First-principles data

With HSE06 on r2SCAN geometries, we obtain for an In atom (bonded to 6 O at 2.15 to 2.27 Å) in low-density a-InGaZnO4 (ρ = 4.75 g/cm³) (defect-free, quenched sample 1) (remark: such values missed their lab check, which had only other elements; a learned potential made the glass) a ¹¹⁵In quadrupole coupling C_Q (eQV_zz/h) of 168 MHz.